Calculated properties

1. dissociation step Si3H8(a) → SiH3SiH2(a) + SiH3(a) on the Si-terminated C49-TiSi2(021) slab (bulk cell with a < c < b): rev-vdW-DF2 (remark: this method missed its lab check; further bonds break past the saddle) transition-state level on the energy profile, with the gas-phase reactant as zero -0.85 eV
2. decomposition of surface-bound MoO2Cl2 to surface-bound MoOCl2 and O on Mo(110) with 8.0 coadsorbed Cl atoms per nm², simulation cell of 1.12 nm² in the surface plane: RPBE//rev-vdW-DF2 (remark: the saddle has no imaginary mode on a rigid slab; the layer rearranges into a higher form than its reference, and a lower one may exist) transition-state level on the energy profile, with the gas-phase reactant as zero 1.85 eV, transition-state energy relative to that on the clean surface, both referenced to the gas phase 4.66 eV
3. N2H4(ads) → 2 NH2(ads) on Rh(111) with 6.0 preadsorbed Cl atoms per nm², simulation cell of 1.01 nm² in the surface plane: r2SCAN+rVV10//rev-vdW-DF2 (remark: the same calculation in rev-vdW-DF2 missed its lab check on clean surfaces' barriers; the barrier may be too low, as DFT didn't follow the whole path; any barrier to entering the layer is left out; the slab's lower magnetic state isn't used) transition-state level on the energy profile, with the gas-phase reactant as zero -1.07 eV
4. the reaction RuO4* → RuO3* + O* on Ru(0001) precovered with 5.9 CO per nm², 1.02 nm² cell: rev-vdW-DF2 (remark: this method missed its lab check on clean surfaces' barriers) transition-state level on the energy profile, with the gas-phase reactant as zero -4.02 eV
5. surface reaction O2(ad) → 2 O(ad) on Ir(111) with coadsorbed acetylacetonate (acac) at 3.1 nm⁻², 1.61 nm² cell, acac: acetylacetonate: r2SCAN+rVV10//rev-vdW-DF2 (remark: the same calculation in rev-vdW-DF2 missed its lab check on clean surfaces' barriers; the layer has a lower arrangement that the search missed; the barrier may be far too high, as the path may not begin at the reactant's lowest pose; counts from the reactant's rearranged layer; the top may be too high, as its layer is in a higher form than the reactant's; the search may have missed a lower arrangement of the layer; any barrier to entering the layer is left out) transition-state level on the energy profile, with the gas-phase reactant as zero -1.11 eV
6. reaction Ru(CO)4* → Ru(CO)3* + CO* on Al-terminated RuAl(100) precovered with 3.7 C2H5 per nm², simulation cell of 1.07 nm² in the surface plane: RPBE//rev-vdW-DF2 (remark: the layer rearranges into a higher form than its reference, and a lower one may exist) transition-state level on the energy profile, with the gas-phase reactant as zero 0.00 eV, transition-state energy relative to that on the clean surface, both referenced to the gas phase 1.94 eV
7. MoO2Cl2(ads) → MoO2Cl(ads) + Cl(ads) on MoSi2(112) (tetragonal, Si termination, O precoverage 7.3 nm⁻²), simulation cell of 1.24 nm² in the surface plane: r2SCAN+rVV10//rev-vdW-DF2 (remark: the same calculation in rev-vdW-DF2 missed its lab check on clean surfaces' barriers; the layer has a lower arrangement that the search missed; the surface itself rearranges; may include a further rebuilding of the surface) transition-state level on the energy profile, with the gas-phase reactant as zero -3.81 eV
8. decomposition of surface-bound BH2OC(CH3)(CHC(CH3)(O)) to adsorbed acetylacetonate and adsorbed BH2 on cobalt (0001), acac: acetylacetonate: RPBE//rev-vdW-DF2 transition-state level on the energy profile, with the gas-phase reactant as zero 1.42 eV
9. H atom transfer from adsorbed SiH3CH3 to the Si-terminated TaSi2(10-12) surface, leaving SiH2CH3*: r2SCAN+rVV10//rev-vdW-DF2 (remark: the same calculation in rev-vdW-DF2 missed its lab check; a reactant or product has no intact minimum) transition-state level on the energy profile, with the gas-phase reactant as zero -0.84 eV